Simulation summary

Sn2ZrS4Te2 (space group #164); r2SCAN+rVV10; formation energy: -0.8 eV/atom
Tl2MnSiTe4 (space group #121); MS-B86bl (remark: doubtful: it includes the strain energy of another functional's geometry); formation energy: -0.3 eV/atom
Ag7In (space group #69); DFT-LDA (remark: doubtful: it includes the strain energy of another functional's geometry); formation energy: 0.0 eV/atom
TiPtNi2Si4 (space group #6); GGA-PBEsol; formation energy: -0.5 eV/atom
Zn2CdO3 (space group #36); MACE-MPA-0+D3(BJ) (machine-learned potential); formation energy: -1.4 eV/atom
Mn2Co3Zn (space group P-3m1); MACE-MPA-0 (machine-learned potential); formation energy: 0.0 eV/atom
MgIn (space group C2/m); DFT-LDA (remark: doubtful: it includes the strain energy of another functional's geometry); formation energy: -0.1 eV/atom
AgSbTe2 (space group #38); DFT-LDA; formation energy: 0.0 eV/atom; vs measured: AgSbTe2 (Fm-3m): formation enthalpy -44.5 kJ/mol (298 K, EMF)